* YSc2InN4 in Pmm2, +2% biaxial strain in the (010) plane: SevenNet-0 (machine-learned potential) strain energy E$_s$ 9.233 meV per atom, average in-plane stress (tensile positive) 5.650 GPa
* H$_4$PbNCl$_3$ in R3, rhombohedral, [1$\bar{1}$00]–[0001] shear strain: +1.12%: DFT (r2SCAN) strain energy E$_s$ 0.081 meV per atom, stress in shear 0.119 GPa
* TiCoGe in P-62m, +3.6% biaxial strain in the (0001) plane: PET-OMat-S (machine-learned potential) strain energy E$_s$ 17.87 meV per atom, average in-plane stress (tensile positive) 4.939 GPa
* CdZnSeTe in Pmm2, orthorhombic, biaxial ε$_∥$ = +3%, (001) plane: DFT-PBEsol strain energy E$_s$ 7.620 meV per atom, average in-plane stress (tensile positive) 1.482 GPa
* SnSi$_3$ in P3m1, trigonal, -3% [0001] uniaxial strain: MS2 strain energy E$_s$ 12.16 meV per atom, tension-positive uniaxial stress -5.578 GPa
* Mg$_2$Cd$_3$S$_3$Se$_2$ in R3m, rhombohedral, biaxial ε$_∥$ = +1.5%, (0001) plane: DFT (r2SCAN) strain energy E$_s$ 3.381 meV per atom, average in-plane stress (tensile positive) 1.390 GPa
* KRhSe2 in R3m, +1.5% biaxial strain in the (0001) plane: DFT-PBEsol strain energy E$_s$ 3.981 meV per atom, average in-plane stress (tensile positive) 1.869 GPa
* Rb3CuI2 in Immm, +1% biaxial strain in the (001) plane: MACE-MPA-0 (machine-learned potential) strain energy E$_s$ 0.456 meV per atom, average in-plane stress (tensile positive) 0.145 GPa
* Si$_2$CN$_4$ in Aea2, orthorhombic, [001]–[100] shear strain: +0.75%: MACE-MPA-0 (machine-learned potential) strain energy E$_s$ 0.179 meV per atom, stress in shear 0.556 GPa
* Cd$_2$Sc$_3$InO$_8$ in R$\bar{3}$m, rhombohedral, biaxial ε$_∥$ = -3.6%, (0001) plane: DFT (r2SCAN) strain energy E$_s$ 30.24 meV per atom, average in-plane stress (tensile positive) -10.47 GPa
* In2AlAsSb2 in I-4m2, +3% biaxial strain in the (001) plane: DFT (r2SCAN) strain energy E$_s$ 12.40 meV per atom, average in-plane stress (tensile positive) 2.069 GPa
* beta-gallia, biaxial ε$_∥$ = +1.5%, (010) plane: GFN1-xTB (tight binding) strain energy E$_s$ 3.721 meV per atom, average in-plane stress (tensile positive) 3.465 GPa
* HfTi$_2$SiC$_4$ in P3m1, trigonal, biaxial ε$_∥$ = +1.6%, (0001) plane: DFT (LDA) strain energy E$_s$ 4.238 meV per atom, average in-plane stress (tensile positive) 3.472 GPa
* Ba2SrW2O9 in R-3m, +1.12% shear strain between [1-100] and [0001]: BLYP strain energy E$_s$ 0.241 meV per atom, stress in shear 0.468 GPa
* ZnMg$_3$S$_3$Se in R3m, rhombohedral, ε$_{biax}$ = +1.5% in the (11$\bar{2}$0) plane, all other strains zero: SevenNet-l3i5+D3(BJ) (machine-learned potential) strain energy E$_s$ 4.226 meV per atom, average in-plane stress (tensile positive) 1.958 GPa
* HfNi$_5$ in Cmmm, orthorhombic, biaxial ε$_∥$ = +1.5%, (100) plane: DFT (r2SCAN) strain energy E$_s$ 3.950 meV per atom, average in-plane stress (tensile positive) 3.253 GPa
* CaClI in C2/m, -1.5% uniaxial strain along [001]: PBEsol+D3 strain energy E$_s$ 0.678 meV per atom, tension-positive uniaxial stress -0.462 GPa
* AlBAs2 in P-4m2, +1% biaxial strain in the (001) plane, other dimensions held: DFT-PBEsol strain energy E$_s$ 2.316 meV per atom, average in-plane stress (tensile positive) 2.039 GPa
* magnesium monoxide in Fm$\bar{3}$m, cubic, [001]–[110] shear strain: +4.5%: PBEsol+D3(BJ) strain energy E$_s$ 8.944 meV per atom, stress in shear 6.600 GPa
* BSiPN4 in R3, +4.5% biaxial strain in the (10-10) plane: PET-MAD-S 1.6+D3(BJ) (machine-learned potential) strain energy E$_s$ 64.50 meV per atom, average in-plane stress (tensile positive) 18.65 GPa
* PdPt$_2$Bi$_2$ in R$\bar{3}$m, rhombohedral, biaxial ε$_∥$ = +2%, (0001) plane: SevenNet-0 (machine-learned potential) strain energy E$_s$ 5.333 meV per atom, average in-plane stress (tensile positive) 1.825 GPa
* MgHg$_4$STe$_4$ in I$\bar{4}$m2, tetragonal, biaxial ε$_∥$ = +0.75%, (001) plane: MACE-MPA-0 (machine-learned potential) strain energy E$_s$ 0.478 meV per atom, average in-plane stress (tensile positive) 0.293 GPa
* wurtzite GaN in P63mc, +6.75% shear strain between [11-20] and [1-100]: PET-OMAD-S+D3(BJ) (machine-learned potential) strain energy E$_s$ 16.12 meV per atom, stress in shear 6.872 GPa
* titanium(IV) oxide(B) in C2/m, monoclinic, [001]–[010] shear strain: +1.5%: rigid-ion Morse (force field) (remark: doubtful: it relaxed to a cell whose proportions differ from the given one's by over 8%) strain energy E$_s$ 0.766 meV per atom, stress in shear 1.313 GPa